Calculated properties

When Al on Si's site next to interstitial H in beta-Si3N4 (P63/m) (charge -1, spin 1/2, about Cs symmetry, nucleus: N with 3 Si at 1.74 Å, 2.51 Å from the atom with the most spin) is calculated with DD-PBE0 on HSE06 geometries (remark: this charge is never the stable one), the isotropic part of the nitrogen-14 hyperfine tensor is 4.39 MHz, the ¹⁴N dipolar HFCC A_dip (A∥ = A_iso + 2A_dip) is 2.26 MHz, the ¹⁴N nuclear quadrupole coupling constant is -2.36 MHz and the N↑ − N↓ in the atom's Voronoi cell is 0.036 electrons.